Simulation summary

When calcium nickel germanide (Ca2Ni3Ge2) in Pmma (r2SCAN-relaxed structure, b < c < a) is calculated with LAK, the ballistic-limit conductance per cross-sectional area, current crossing the (111) plane is 0.429 ×10¹⁵ S/m².
We ran GGA-PBEsol on intermetallic CaPtIn in Pnma (r2SCAN-optimized geometry with lattice parameters b < a < c) and found that its ballistic-limit conductance per cross-sectional area, current crossing the (001) plane is 0.359 ×10¹⁵ S/m², its ballistic-limit conductance per cross-sectional area, current crossing the (100) plane is 0.400 ×10¹⁵ S/m², its ballistic-limit conductance per cross-sectional area, current crossing the (010) plane is 0.544 ×10¹⁵ S/m², its ballistic-limit conductance per cross-sectional area, current crossing the (110) plane is 0.535 ×10¹⁵ S/m², its ballistic-limit conductance per cross-sectional area, current crossing the (101) plane is 0.389 ×10¹⁵ S/m² and its ballistic-limit conductance per cross-sectional area, current crossing the (011) plane is 0.517 ×10¹⁵ S/m².